DFT results

We ran RPBE ΔSCF on r²SCAN+rVV10 geometries on a surface Cu atom (bonded to 8 Cu, and to Si and I of the adsorbate; 0.1 Å above the adsorbate-free surface's top heavy atom; one of 2 alike) beside reacted SiH2I2 (split into SiH2 (on Cu) and 2 × I (on Cu)) on pristine Cu(100) (coverage 0.99 × 10¹⁴ cm⁻²) (remark: its lab check passed, but had no case like this; other products may be lower) and found that its Cu 2p3/2 BE (vs. EF, one-point calibration to experiment) is 932.87 eV and its Cu 2p3/2 relative binding energy (substrate line set to zero) is 0.06 eV.